Computed values

Within a learned potential, harmonic, on a structure that the potential relaxed and DFT didn't, Ca4 F6 O19 Si9 in P2 is found to have a lowest Γ-point optical phonon frequency from a machine-learned potential (negative if imaginary) of 30 cm-1, a highest zone-centre mode wavenumber from an ML force field neglecting LO/TO splitting of 1264 cm-1, a lowest phonon frequency at cell-doubling wavevectors from a machine-learning potential (negative if imaginary) of 13 cm-1, a frequency of the most unstable phonon mode with a machine-learned interatomic potential (negative, or 0 if all modes are stable) of 0 cm-1, a highest phonon frequency from a machine-learned interatomic potential of 1267 cm-1 and a mean phonon frequency ⟨ω⟩ (MLIP) of 487 cm-1.
Within r²SCAN with spin-orbit coupling, Hg3 In2 Se6 in P31m is found to have a proportion of conduction band edge spin polarization along one axis, r2SCAN meta-GGA of 50 %, a r2SCAN spin splitting at the conduction band minimum of 2 meV, a r²SCAN spin-splitting energy ΔE at the VBM of 2 meV, a r2SCAN Rashba coefficient αR at the CBM of 0.35 eV Å and a Rashba parameter at the VBM (r2SCAN) of 0.07 eV Å.
Within DFT (r2SCAN), Fe2 Ir1 Ru1 in I4/mmm is found to have an enthalpy of formation of -0.09 eV atom⁻¹.
Cu1 La1 Ni4 in P-6m2 was studied in DFT (r2SCAN), where its average volume per atom equals 14.2 Å3/atom.
Within DFT (r2SCAN), CrB-type YSi is found to have an average volume per atom of 21.7 Å3/atom.
Cr1 I5 Ni1 in Cm was studied in r²SCAN+rVV10, where its D_calc equals 5.59 g cm⁻³ and its atomisation energy per atom equals 2.71 eV atom⁻¹.
Within r²SCAN+rVV10, Cl2 Cr2 S1 Se1 in Pmm2 (remark: the magnetic order is undecided) is found to have a highest magnetic moment on any atom of 2.82 μ_B, a μ_0M_s of 0.56 T and a min(E_non-FM) − EFM of 0.0 meV per magnetic atom.
Within DFT (r2SCAN), Al6 Be1 Li3 Ni4 in R-3m is found to have a D_calc of 4.25 g cm⁻³, an atomisation energy per atom of 3.92 eV atom⁻¹ and a D(EF) of 0.286 per eV per atom.
Within DFT (r2SCAN), Ge3 Hg3 O17 Si5 in P1 is found to have an enthalpy of formation of -2.20 eV atom⁻¹.
Within r²SCAN+D4, I4 La2 O2 Zn1 in P-4m2 is found to have a total magnetic moment per atom of 0.00 μB/atom.
Within G0W0 with the Wannier-Mott model (from r²SCAN), Mg3Si2Te6 in P-31c (remark: with the binding by the Wannier-Mott model) is found to have a calculated optical band gap (G0W0-BSE) of 2.45 eV.
Within DFT (r2SCAN), Na2Si(O2)3 in P321 is found to have a static dielectric constant of 6.7.